Formula & System & Method & Remark & Segregation energy relative to the equivalent site in bulk NiAl (negative if bound), most stable site [eV] \\
\hline
Ru on the Al site at the Σ3 (112)[1$\bar{1}$0] symmetric tilt grain boundary of CsCl-type NiAl & 1.24 solute atoms/nm² & RPBE & not checked against measurements; a lower, rearranged form isn't counted & -0.48 \\